Calculated properties

Calculations on CaCl<sub>6</sub>Pb<sub>2</sub> (C2/m, #12) with DFT-LDA (remark: doubtful: it includes the strain energy of another functional's geometry) yield a formation enthalpy of -1.73 eV per atom. Calculations on tetradymite (Bi<sub>2</sub>STe<sub>2</sub>) with BEEF-vdW yield a formation enthalpy of -0.32 eV per atom. With rVV10, we obtain for BrClN (P-1, #2) a formation enthalpy of -0.24 eV per atom. Calculations on HgMg3O4 (P-4m2) with hybrid DFT (HSE06) yield a formation enthalpy of -2.02 eV per atom.